{"compound": "tungsten (W)", "space_group": "#229", "system": "copper atoms randomly occupying tungsten lattice sites, 6.0 defects per 100 lattice sites", "method": "PBEsol", "crystallographic density D_x [g/cm3]": 19.1, "volumetric strain with respect to the ideal crystal with an equal number of sites (error bar of at least 0.5 percentage points) [%]": -1.2}
{"compound": "polar orthorhombic (Pca21) ZrO2 with Sr on 6.25% of the cation sites and Ta on 12.5% of the cation sites", "system": "stress-free, one quasi-random Zr26Ta4Sr2O64 cell", "method": "r²SCAN+rVV10", "volumetric mass density [g/cm3]": 6.503, "effective polar phonon frequency [cm^-1]": 280}